Computed values

When a surface Rh atom (bonded to H and 9 Rh; level with the adsorbate-free surface's top heavy atom; one of 2 alike) beside the adsorbed product of the step Me* → CH2* + H* (earlier: Me is adsorbed alone) on bare Rh(111) (coverage 1.01 per nm²) is calculated with PBEsol ΔSCF on r²SCAN+rVV10 geometries (remark: the product may have lower forms), the binding energy of the Rh 3d5/2 photoemission line (zero at the Fermi level, calibrated using one measured line) is 306.81 eV and the EB(Rh 3d5/2) − EB(substrate Rh 3d5/2) is -0.41 eV.